Computed values

rhombohedral CrGaB2O6 in R-3, rhombohedral; DFT-r2SCAN; unit-cell parameter a: 4.586 Å; unit cell dimension c: 14.25 Å
wolframite-type scandium orthoniobate in P2/c, monoclinic, Pb substituting for Sc (PbSc), 1-in-4 replacement; DFT-r2SCAN; unit-cell parameter a: 4.888 Å; b-axis length: 5.742 Å; unit cell dimension c: 5.152 Å; average bond length at the dopant site (6 nearest neighbors): 2.289 Å; atomic volume change ΔΩ/Ω_0: 3.499 %
RhPt3 in I4/mmm, Au substituting for Rh, 1 in 8; DFT-r2SCAN; unit-cell parameter a: 3.914 Å; unit cell dimension c: 7.838 Å; average bond length at the dopant site (12 nearest neighbors): 2.804 Å; atomic volume change ΔΩ/Ω_0: 0.788 %
La3Se4 in I-43d, Br substituting for Se, 1 in 16; DFT-r2SCAN; unit-cell parameter a: 9.127 Å; average bond length at the dopant site (9 nearest neighbors): 3.369 Å; atomic volume change ΔΩ/Ω_0: 0.696 %